DFT results

- Cs3RbNa2P2 (P3m1): LDA (VWN) (remark: doubtful: it includes the strain energy of another functional's geometry) ΔH$_{mix}$ relative to Rb$_{2}$NaP (P63/mmc) and Cs$_{2}$NaP (P63/mmc) 3.265 meV/atom